Calculated properties

crystal, space group, expt., theory, result
AgNSr2, "R3m, rhombohedral", -, r²SCAN+rVV10, calculated min. direct gap 0.94 eV
Sr3Ga4O9, P-1, -, GW (G0W0 from r²SCAN), calculated min. direct gap 5.59 eV; QP renormalization factor Z_VBM 0.77; Z factor at the conduction band edge 0.85; calculated E_gap with SO coupling 5.53 eV; calculated Eg^dir (with SOC) 5.59 eV
AgBiCaTe3, "P2_1/m, monoclinic", -, HSE06, calculated min. direct gap 1.56 eV; calculated E_gap with SO coupling 0.53 eV; calculated Eg^dir (with SOC) 0.63 eV
Cu2O9Ra4Sc2, "Fmmm, orthorhombic", -, HSE06, calculated min. direct gap 2.36 eV; calculated E_gap with SO coupling 2.27 eV
Na2BaNpF8, I-4m2, -, HSE06, calculated min. direct gap 4.14 eV
Ag2Cu2F7, C2/m, -, HSE06, calculated min. direct gap 0.30 eV
Ba3ZrNb4O15, P4bm, -, HSE06, calculated min. direct gap 3.71 eV; calculated E_gap with SO coupling 3.70 eV
SrTc2F11, I4/mcm, -, HSE06, calculated min. direct gap 0.65 eV
LuCmV2O8, "I-4m2, tetragonal", -, HSE06, calculated min. direct gap 3.98 eV; calculated E_gap with SO coupling 3.21 eV
BaCr2O8Rb2, "R-3m, rhombohedral", -, HSE06, calculated min. direct gap 4.65 eV; calculated E_gap with SO coupling 4.47 eV
Ca2Se4Si, "P2_1/m, monoclinic", -, r²SCAN+rVV10, calculated min. direct gap 2.50 eV
AsGa3Se3, "Cm, monoclinic", "Ga2.25As0.75Se2.25 (alloy, sphalerite, F-43m): band gap 1.7 eV (conductivity and Hall vs temperature)", GW (G0W0 from r²SCAN), calculated min. direct gap 1.66 eV; QP renormalization factor Z_VBM 0.76; Z factor at the conduction band edge 0.79; calculated E_gap with SO coupling 1.62 eV; calculated Eg^dir (with SOC) 1.65 eV
Br4CsI, "C2/c, monoclinic", -, HSE06, calculated min. direct gap 2.91 eV; calculated E_gap with SO coupling 2.76 eV; calculated Eg^dir (with SOC) 2.76 eV
C11H12N4, "P-1, triclinic", -, HSE06, calculated min. direct gap 2.98 eV; calculated E_gap with SO coupling 2.97 eV
CdGeKTe4Tl, "I222, orthorhombic", -, HSE06, calculated min. direct gap 1.65 eV; calculated E_gap with SO coupling 1.28 eV; calculated Eg^dir (with SOC) 1.41 eV
C24H36N10Ni, P-1, -, r²SCAN+rVV10, calculated min. direct gap 2.08 eV